Task: estimate the LAK ΔSCF on r²SCAN geometries result for a Ga atom (with a share of the trapped electrons; neighbours O at 1.89, 1.90 and 1.94 Å; nearest metal Ga at 2.49 Å; 1.51 Å from the defect) at an O vacancy (charge 0; the missing O was bonded to 3 Ga; nearest metals Ga at 1.5 Å, Ga at 1.5 Å, Ga at 2.4 Å, Ga at 2.9 Å and Ga at 3.3 Å) in amorphous Ga-Zn oxide (Ga:Zn = 5:1) (remark: not checked against measurements; a learned potential made the glass).
Answer: core-level Ga 2p binding-energy shift (relative to its element's mean in the defect-free film) -0.79 eV

Task: estimate the HSE06 ΔSCF on r²SCAN geometries result for a Ga atom (neighbours O at 1.82, 1.83, 1.83 and 1.89 Å; nearest metal Ga at 3.31 Å; 2.41 Å from the defect) at interstitial H (charge +1; as a hydroxyl; nearest metals Ga at 2.4 Å, Ga at 2.5 Å, Ga at 3.2 Å, Ga at 3.2 Å and In at 3.5 Å) in amorphous phase of In-Ga-Zn-O with 2:3:1 cation stoichiometry (remark: not checked against measurements; a learned potential made the glass; includes a lasting rearrangement of the glass; without the cell's charged background, about 0.2 eV higher per unit of positive charge).
Answer: core-level Ga 2p binding-energy shift (relative to its element's mean in the defect-free film) 0.08 eV